In the lab, CaCl2 (hydrophilite, Pnnm) shows a refractive index of 1.605 (at 589 nm). r2SCAN+D3(BJ)-ATM predicts that PbCl2-type CaCl2 has a mean electronic relative permittivity of 3.170 and a long-wavelength refractive index (mean over directions) of 1.780.
r2SCAN+SOC gives Ga5N2Sb3 (Imm2, orthorhombic) a theoretical band gap of 0.0 eV.
DFT-HSE06 gives Cs2AgAuTe2 (P-6m2, hexagonal) a formation energy of -0.8 eV/atom.
rVV10 gives Cu2Ga2S3Se (Cm, monoclinic) (remark: without LO-TO splitting) a highest zone-center phonon frequency of 348 cm-1.
M05-2X predicts that MgCN2 (R-3m) has a theoretical band gap of 7.9 eV.
PET-OMat-S (machine-learned potential) gives Ru2CuPtO8 (Immm, orthorhombic) (-1.5% (100) biaxial strain) an energy relative to the unstrained cell of 4.897 meV/atom and a mean in-plane stress, positive in tension of -5.001 GPa.
DFT-PBEsol predicts that NbHfB2 (Amm2) has a phonon-limited resistivity at 300 K of 13 μΩ cm.
HISS gives NbWMo4 (P3m1, trigonal) a theoretical band gap of 0.0 eV.